DFT results

compound & case & method & remark & result \\
\hline
As vacancy with added S near the interface of Al$_{2}$O$_{3}$ on In$_{0.5}$Ga$_{0.5}$As(001) terminated by arsenic & 1.1 Å into the In0.5Ga0.5As from interface 1, the upper As-terminated (001) face of In0.5Ga0.5As against Al2O3 & HSE06 & one site in one model; not checked against measurements & passivation reaction energy (negative if exothermic) exchanging atoms with orthorhombic S8 (Fermi level at mid-gap of In0.5Ga0.5As) -2.35 eV; passivation reaction energy (negative if exothermic) from H2S, releasing H2 (Fermi level at mid-gap of In0.5Ga0.5As) -1.92 eV \\
S-decorated V_O near the interface of SiO$_{2}$ on the polar faces of 4H-polytype SiC & 0.7 Å into the amorphous SiO2 from interface 2, the C face, (000-1), of 4H-SiC against SiO2 & HSE06 & one site in one model; not checked against measurements & passivation reaction energy (negative if exothermic) exchanging atoms with orthorhombic S8 (Fermi level at mid-gap of 4H-SiC) -0.60 eV; passivation reaction energy (negative if exothermic) from H2S, releasing H2 (Fermi level at mid-gap of 4H-SiC) -0.17 eV \\
a Si dangling bond (backed by two O and one Si) with added S near the interface of SiO2 on Si(110) & 1.4 Å into the amorphous SiO2 from interface 1 & HISS & one site in one model; the site was built around H, so may be tight; a lower structure may be missing; the passivant also bonds to other atoms; not checked against measurements & passivation reaction energy (negative if exothermic) exchanging atoms with orthorhombic S8 (Fermi level at mid-gap of Si) -0.88 eV; passivation reaction energy (negative if exothermic) from H2S, releasing H2 (Fermi level at mid-gap of Si) -0.38 eV \\
V_O–S complex near the a-HfO$_{2}$/a-InGaZn$_{4}$O$_{7}$ interface & 0.6 Å into the amorphous InGaZn4O7 from interface 1 & HISS & one site in one model; a nearby site is lower; a lower state of another sort isn't counted; includes a wider rearrangement of the stack; a lower structure may be missing; the passivant doesn't stay bonded at the defect; an unsure charge correction; not checked against measurements & passivation reaction energy (negative if exothermic) exchanging atoms with orthorhombic S8 (Fermi level at mid-gap of amorphous InGaZn4O7) -2.99 eV; passivation reaction energy (negative if exothermic) from H2S, releasing H2 (Fermi level at mid-gap of amorphous InGaZn4O7) -2.49 eV \\